With r²SCAN, we obtain for a Ti-on-Y substitution (Ti(Y)) (site 3 of 3) in MgY2Zn3 [P-3m1] (1 in 12) a lattice constant a of 4.817 Å, a unit-cell edge length c of 12.09 Å, a ⟨d⟩ from the doped site to its 14 NNs of 3.053 Å and a per-atom volume change ΔV/V0 of -2.361 %.

Calculations on Hf2ZrIrAu2Al3 [Amm2] with r²SCAN yield a lattice constant a of 4.106 Å, a b-axis length of 11.69 Å and a unit-cell edge length c of 6.706 Å.

Calculations on Cu6MnWSe8 [P-4m2] with r²SCAN yield a lattice constant a of 7.901 Å and a unit-cell edge length c of 5.589 Å.

With r²SCAN, we obtain for LaZnGa3 [I4mm] a lattice constant a of 4.350 Å and a unit-cell edge length c of 10.48 Å.

Calculations on an O-on-S substitution (O(S)) in RhBiS2 [R-3m] (1 in 14) with r²SCAN yield a lattice constant a of 3.508 Å, a unit-cell edge length c of 24.10 Å, a ⟨d⟩ from the doped site to its 3 NNs of 2.232 Å and a per-atom volume change ΔV/V0 of -2.043 %.

Calculations on a (10-10)-cut slab of Ti2Ge (about 12 Å thick) with PBEsol yield a lattice constant a of 4.459 Å, a b-axis length of 5.297 Å, a mean nearest-neighbour (NN) spacing of 2.582 Å and a thickness between the outermost atoms of 10.41 Å.

With r²SCAN, we obtain for ZrNiGe2 [P4/nmm] a lattice constant a of 3.796 Å and a unit-cell edge length c of 8.974 Å.

With r²SCAN, we obtain for Fe5Pt4Pd [P4/mmm] a lattice constant a of 2.731 Å, a unit-cell edge length c of 18.59 Å, a ρ_calc of 13.96 g/cc, a mean nearest-neighbour (NN) spacing of 2.679 Å and a closest atom–atom distance of 2.674 Å.

Calculations on MgHf4N5 [I4/m] with r²SCAN yield a lattice constant a of 7.112 Å, a unit-cell edge length c of 4.483 Å, a ρ_calc of 11.84 g/cc, a mean nearest-neighbour (NN) spacing of 2.229 Å and a closest atom–atom distance of 2.226 Å.

Calculations on a Cd-on-Zn substitution (Cd(Zn)) in CaZnAl [C2/m] (1 in 12) with r²SCAN yield a lattice constant a of 9.626 Å, a b-axis length of 5.580 Å, a unit-cell edge length c of 5.608 Å, a ⟨d⟩ from the doped site to its 6 NNs of 2.860 Å and a per-atom volume change ΔV/V0 of 1.125 %.

With r²SCAN, we obtain for Ag2CuIn4 [C2/m] a lattice constant a of 12.48 Å, a b-axis length of 4.361 Å, a unit-cell edge length c of 5.752 Å, a ρ_calc of 8.294 g/cc, a mean nearest-neighbour (NN) spacing of 2.685 Å and a β (conventional cell) of 109.2 °.

With r²SCAN, we obtain for an As-on-Si substitution (As(Si)) in Al2SiSe [I-42d] (1 in 8) a lattice constant a of 5.714 Å, a unit-cell edge length c of 11.44 Å, a ⟨d⟩ from the doped site to its 4 NNs of 2.472 Å and a per-atom volume change ΔV/V0 of -0.446 %.

With r²SCAN, we obtain for HfRhGe [P31m] a lattice constant a of 6.570 Å and a unit-cell edge length c of 3.924 Å.

Calculations on an I-on-Te substitution (I(Te)) (site 2 of 7) in Ge2Sb4SeTe7 [Pm] (1 in 14) with r2SCAN+rVV10 yield a lattice constant a of 7.300 Å, a b-axis length of 4.259 Å, a unit-cell edge length c of 14.17 Å, a ⟨d⟩ from the doped site to its 3 NNs of 3.179 Å and a per-atom volume change ΔV/V0 of 1.226 %.

With r²SCAN, we obtain for an In-on-Ge substitution (In(Ge)) (site 4 of 8) in SnGe8C [Cm] (1 in 24) a lattice constant a of 6.813 Å, a b-axis length of 3.934 Å, a unit-cell edge length c of 16.62 Å, a ⟨d⟩ from the doped site to its 4 NNs of 2.656 Å and a per-atom volume change ΔV/V0 of 1.036 %.

Calculations on Ca2Pt4GaSn3 [P-4m2] with r²SCAN yield a lattice constant a of 4.420 Å and a unit-cell edge length c of 10.96 Å.

With PBEsol, we obtain for a (001)-cut slab of NiCu (about 8 Å thick ({10-11} on the underlying hexagonal axes)) a lattice constant a of 2.472 Å, a b-axis length of 9.103 Å, a mean nearest-neighbour (NN) spacing of 2.394 Å and a thickness between the outermost atoms of 6.959 Å.

With r²SCAN, we obtain for a Pt-on-Cd substitution (Pt(Cd)) in cadmium indate [I41/amd] (1 in 4) (remark: doubtful: the run may have ended in a false, metastable or unconverged electronic or spin state) a lattice constant a of 6.539 Å, a unit-cell edge length c of 9.102 Å, a ⟨d⟩ from the doped site to its 4 NNs of 2.179 Å and a per-atom volume change ΔV/V0 of -0.064 %.

Calculations on CsYbCl3 [R-3m] with r²SCAN yield a lattice constant a of 7.652 Å and a unit-cell edge length c of 9.362 Å.

With r²SCAN, we obtain for CrRh5 [P-62m] a lattice constant a of 4.654 Å, a unit-cell edge length c of 4.262 Å, a ρ_calc of 11.77 g/cc, a mean nearest-neighbour (NN) spacing of 2.628 Å and a closest atom–atom distance of 2.621 Å.

With HSE06, we obtain for a Re-on-Zn substitution (Re(Zn)) (site 3 of 3) in Zn3Mo2O9 [P21/m] (1 in 6) a lattice constant a of 8.150 Å, a b-axis length of 7.052 Å, a unit-cell edge length c of 8.311 Å, a ⟨d⟩ from the doped site to its 5 NNs of 2.009 Å and a per-atom volume change ΔV/V0 of 0.267 %.

Calculations on a Hf-on-In substitution (Hf(In)) in β-indium monoselenide (1 in 16) with r2SCAN+D3(BJ) yield a lattice constant a of 4.048 Å, a unit-cell edge length c of 16.60 Å, a ⟨d⟩ from the doped site to its 4 NNs of 2.654 Å and a per-atom volume change ΔV/V0 of -1.237 %.

Calculations on a P-on-Se substitution (P(Se)) (site 1 of 4) in GeSb4Se7 [P-3m1] (1 in 21) with r2SCAN+rVV10 yield a lattice constant a of 4.000 Å, a unit-cell edge length c of 22.33 Å, a ⟨d⟩ from the doped site to its 6 NNs of 2.840 Å and a per-atom volume change ΔV/V0 of -1.898 %.

With r2SCAN+rVV10, we obtain for a Hf-on-Sn substitution (Hf(Sn)) in 4H-tin disulfide (12.5% Hf) a lattice constant a of 3.661 Å, a unit-cell edge length c of 11.95 Å, a ⟨d⟩ from the doped site to its 6 NNs of 2.565 Å and a per-atom volume change ΔV/V0 of 0.057 %.

Calculations on a S-on-N substitution (S(N)) (site 2 of 2) in Hf8CN4 [R-3m] (1 in 8) with r²SCAN yield a lattice constant a of 6.479 Å, a unit-cell edge length c of 15.90 Å, a ⟨d⟩ from the doped site to its 6 NNs of 2.414 Å and a per-atom volume change ΔV/V0 of 2.906 %.

With r²SCAN, we obtain for a Hf-on-Sc substitution (Hf(Sc)) in ScZrRuIn [P4mm] (1 in 8) a lattice constant a of 3.227 Å, a unit-cell edge length c of 7.513 Å, a ⟨d⟩ from the doped site to its 13 NNs of 3.049 Å and a per-atom volume change ΔV/V0 of 0.386 %.

Calculations on TiZrCN [R3m] with r²SCAN yield a lattice constant a of 3.169 Å and a unit-cell edge length c of 15.51 Å.

With r²SCAN, we obtain for a Cd-on-Ga substitution (Cd(Ga)) (site 2 of 6) in Ga6As5Sb [P3m1] (1 in 18) a lattice constant a of 4.073 Å, a unit-cell edge length c of 19.99 Å, a ⟨d⟩ from the doped site to its 4 NNs of 2.601 Å and a per-atom volume change ΔV/V0 of 0.901 %.

With r²SCAN, we obtain for Zr2N [I41/amd] a lattice constant a of 4.523 Å and a unit-cell edge length c of 9.628 Å.

With r²SCAN, we obtain for a Ge-on-Si substitution (Ge(Si)) in Ir3Si [I4/mcm] (25% Ge) a lattice constant a of 5.254 Å, a unit-cell edge length c of 8.030 Å, a ⟨d⟩ from the doped site to its 8 NNs of 2.548 Å and a per-atom volume change ΔV/V0 of 1.028 %.

Calculations on Nb3WAl2C2 [P3m1] with r²SCAN yield a lattice constant a of 3.082 Å and a unit-cell edge length c of 13.81 Å.

With r2SCAN+rVV10, we obtain for Nb substituting for W (site 1 of 2) in W2TiMoTe8 [P3m1] (1 in 6) a lattice constant a of 3.600 Å, a unit-cell edge length c of 28.11 Å, a ⟨d⟩ from the doped site to its 6 NNs of 2.777 Å and a per-atom volume change ΔV/V0 of 0.254 %.